## Ag₄KCsRb₂S₄ (C2/m), +2% biaxial strain in the (100) plane
GGA-PBEsol results
remark: without LO-TO splitting
highest Γ-point phonon frequency: 255 cm⁻¹